Computed values

[PET-OMAD-S (machine-learned potential)] Ca2Cu2SbAs (space group P-6m2): bulk modulus = 60 GPa
[PET-MAD-S 1.6 (machine-learned potential)] Rb2H2S (space group C2/c): bulk modulus = 17 GPa
[MACE-MPA-0 (machine-learned potential)] Zn2GeSiSbAs3 (space group P1): bulk modulus = 63 GPa
[PBEsol] Cu5Al3 (space group Cmmm): bulk modulus = 142 GPa
[PBEsol] MgPbZnSnTe4 (space group P2/m): bulk modulus = 50 GPa
[PBEsol] ZnPt2Si2 (space group C2/m): bulk modulus = 161 GPa
[MACE-MPA-0 (machine-learned potential)] MgScTiCSn (space group Pmmm): bulk modulus = 103 GPa
[PBEsol] PbCdSSe (space group R3m): bulk modulus = 67 GPa
[PBEsol] Pd8TeS (space group P-4): bulk modulus = 167 GPa
[PBEsol] Li2YScSeS3 (space group Pm): bulk modulus = 53 GPa
[PBEsol] AuP (space group Imma): bulk modulus = 60 GPa
[PET-OMat-S (machine-learned potential)] ordered GaAs0.8P0.2 (space group Imm2): bulk modulus = 63 GPa
[PBEsol] MgAgCu (space group P4/nmm) (remark: doubtful: it relaxed to a cell whose proportions differ from the given one's by over 8%): bulk modulus = 87 GPa
[PBEsol] La3LuS4 (space group Cmmm): bulk modulus = 94 GPa
[PET-OMAD-S (machine-learned potential)] MgYAuAg (space group F-43m): bulk modulus = 80 GPa
[PET-OMAD-S (machine-learned potential)] B4As3P (space group P-43m): bulk modulus = 141 GPa
[r2SCAN] CaIn2P2 (space group R-3m): bulk modulus = 60 GPa
[PBEsol] CaZrH6 (space group Fm-3m): bulk modulus = 29 GPa
[PET-OMat-S (machine-learned potential)] CoCu3 (space group R-3m): bulk modulus = 153 GPa
[Stillinger-Weber (force field)] Cd5Se4Te (space group R3m): bulk modulus = 50 GPa
[LDA] Al2Ga2PAsSb2 (space group Amm2): bulk modulus = 67 GPa
[MACE-MPA-0 (machine-learned potential)] Ta5Cr (space group P4/mmm): bulk modulus = 222 GPa
[Hartree-Fock] LiFeZr2O6 (space group R3): bulk modulus = 155 GPa
[PET-OMat-S (machine-learned potential)] Mg3Hg3Se4Te2 (space group P3m1): bulk modulus = 39 GPa